Computed values

CeMnFeGe2 [I-4m2, #119] / GGA-PBEsol / volume: 16.3 Å³/atom
URhP2 [P4/nmm, #129] / DFT-LDA / density of states within about 0.2 eV of the Fermi level: 1.215 states/eV per atom